Computed values

- Ba₂IrPdZn₆ in Fm3̄m: r2SCAN electrons per atom (filled shells, Ba 5p) 6.0, band centre from the Fermi level (filled shells, Ba 5p) -14.23 eV, electrons per atom (filled shells, Ir 5d) 8.7, band centre from the Fermi level (filled shells, Ir 5d) -2.64 eV, electrons per atom (filled shells, Pd 4d) 9.6, band centre from the Fermi level (filled shells, Pd 4d) -3.49 eV
- stillwellite-type PrGeBO₅ in P3₁: r2SCAN distance to the next valence band 0.45 eV
- NaSrPaO₄ in Imma: r2SCAN with spin–orbit coupling r2SCAN gap with the coupling 3.44 eV
- SrCu₂As₂ in I4/mmm: r2SCAN wavelength (dip in reflectance) 400 nm, reflectance (dip in reflectance) 32 %
- CrCo6Ga5 in Cmmm: r2SCAN volume 12 Å³ per atom
- RbSnCl₂F in P2₁/m: r2SCAN+rVV10 distance to the next valence band 0.26 eV
- Ce₂OS₂ in Pnma: r2SCAN hole mass (along b) 19 m_e
- Ni₁₂Al₃As in P4/mmm: r2SCAN volume 11 Å³ per atom